Fe3Ni4 (Immm, No. 71)
functional: r2SCAN
L*: 83
colour parameter a*: -1
yellowness (b*): 3
CIELAB chroma: 3

Sc2MgIn5 (Pbam, No. 55)
functional: r2SCAN
L*: 86
colour parameter a*: 1
yellowness (b*): 7
CIELAB chroma: 7

LaNi6As4 (P-6m2, No. 187)
functional: r2SCAN
L*: 73
colour parameter a*: 0.00
yellowness (b*): 5
CIELAB chroma: 5

BaPt6Sb4 (I-42m, No. 121)
functional: r2SCAN
L*: 77
colour parameter a*: 1
yellowness (b*): 3
CIELAB chroma: 3

La3Sb2S (Immm)
functional: r2SCAN+rVV10
L*: 64
colour parameter a*: 0.00
yellowness (b*): -2
CIELAB chroma: 2

D019 TiAl3
functional: r2SCAN
L*: 77
colour parameter a*: 2
yellowness (b*): -2
CIELAB chroma: 2

ScIr2Al (Fm-3m, No. 225)
functional: r2SCAN
L*: 82
colour parameter a*: -8
yellowness (b*): 25
CIELAB chroma: 26

Ba2Au3Zn4Ga (P-4m2, No. 115)
functional: r2SCAN
L*: 85
colour parameter a*: 0.00
yellowness (b*): 1
CIELAB chroma: 1